Calculated properties

Y3BiO4SeS (Amm2, no. 38) by DFT (PBEsol) -> formation energy -2.6 eV/atom
Sr3Si6N2O12 (P-3, no. 147) by r2SCAN meta-GGA -> formation energy -2.9 eV/atom
WRu3O8 (P2/m, no. 10) by rSCAN (remark: doubtful: it includes the strain energy of another functional's geometry) -> formation energy -1.5 eV/atom
1T-PtSe2 by PET-OMAD-S (machine-learned potential) (remark: doubtful: it includes the strain energy of another functional's geometry) -> formation energy -0.4 eV/atom
Ba2TiMnO6 (P4/mmm) by DFT (PBEsol) (remark: not the ground state) -> formation energy -2.7 eV/atom
ordered InP0.2As0.4Sb0.4 (R3m, no. 160) by DFT-LDA (remark: doubtful: it includes the strain energy of another functional's geometry) -> formation energy -0.1 eV/atom
ordered Al1.5Ga0.5O3 (Cm, no. 8) by DFT (PBEsol) -> formation energy -2.8 eV/atom
Mn3VFe4Co4Si4 (P-43m) by DFT (PBE) -> formation energy -0.4 eV/atom